Computed values

According to PBEsol ΔSCF on r²SCAN+rVV10 geometries, a surface Pt atom (bonded to 9 Pt, and to C and W of the adsorbate; 0.2 Å above the adsorbate-free surface's top heavy atom) beside the adsorbed product of the step W(CO)5* → W(CO)4* + CO* (earlier: W(CO)6 dissociates at its bond to CO) on bare Pt(111) (coverage 0.94 per nm²) (remark: its lab check passed, but had no case like this; the program warned about the relaxation's electronic state; the product may have lower forms) has a BE(Pt 4f7/2) relative to the Fermi edge with single-line experimental calibration of 71.08 eV and a Pt 4f7/2 binding energy shift relative to the substrate peak of 0.01 eV.